{"compound": "ZnBaOS", "space_group": "Pca2₁", "system": "(100) surface plane, 6.2 Å film", "method": "GGA-PBEsol", "surface energy σ [J m⁻²]": 0.4}
{"compound": "Al3P2Sb", "space_group": "Imm2", "system": "(010) surface, 12.1 Å film", "method": "GGA-PBEsol", "surface energy σ [J m⁻²]": 1.0}
{"compound": "Fe", "space_group": "Fm3̄m", "system": "(111) surface plane, 5.9 Å film", "experimental value": "Fe (phase not stated): mean surface energy = 2.1 J/m² (generally measured just below melting point)", "method": "optB86b-vdW+SOC", "remark": "doubtful: it includes the strain energy of another functional's geometry", "surface energy σ [J m⁻²]": 3.1}
{"compound": "SnTi₄C₂Se", "space_group": "P6̄m2", "system": "(112̄0) surface plane, 8.0 Å film", "method": "vdW-DF3-opt2", "remark": "doubtful: it includes the strain energy of another functional's geometry", "surface energy σ [J m⁻²]": 2.2}